Simulation summary

Task: estimate the MACE-MPA-0 (machine-learned potential) result for NaAcPb2Se4 (I4/mmm).
Answer: enthalpy of formation -1.2 eV/atom

Task: estimate the DFT-r2SCAN result for TmBi2S4Br (P4/mmm).
Answer: enthalpy of formation -0.9 eV/atom

Q: What does DFT-HSE06 give for Pt<sub>2</sub>LaSrP<sub>2</sub> (P-3m1, no. 164)?
A: The enthalpy of formation is -1.4 eV/atom.

Task: estimate the optPBE-vdW result for SrSbPO6 (P312).
Answer: enthalpy of formation -2.2 eV/atom

Task: estimate the MS0 result for Hf<sub>3</sub>Ba<sub>3</sub>Sb<sub>2</sub>P<sub>4</sub> (P-1, no. 2) (remark: doubtful: it includes the strain energy of another functional's geometry).
Answer: enthalpy of formation -1.0 eV/atom

Q: What does PBEsol+D3 give for Ca<sub>3</sub>BaTe<sub>4</sub> (Pm-3m, no. 221)?
A: The enthalpy of formation is -1.7 eV/atom.

Task: estimate the MACE-MPA-0 (machine-learned potential) result for NiIr<sub>2</sub>Sc<sub>3</sub> (Cmmm, no. 65).
Answer: enthalpy of formation -0.9 eV/atom

Q: What does PET-MAD-S 1.6 (machine-learned potential) give for RuTi<sub>5</sub> (P4/mmm, no. 123)?
A: The enthalpy of formation is -0.3 eV/atom.

Q: What does PET-MAD-S 1.6 (machine-learned potential) give for YLiSe<sub>2</sub> (P4/mmm, no. 123)?
A: The enthalpy of formation is -1.9 eV/atom.

Q: What does OFR2 give for PdCu4 (I4/m)?
A: The enthalpy of formation is -0.1 eV/atom.

Task: estimate the WC result for Ta<sub>2</sub>Ba<sub>3</sub>O<sub>8</sub> (R-3m, no. 166).
Answer: enthalpy of formation -3.2 eV/atom

Q: What does DFT-r2SCAN give for Zn<sub>5</sub>HgSe<sub>2</sub>Te<sub>4</sub> (P3m1, no. 156)?
A: The enthalpy of formation is -0.5 eV/atom.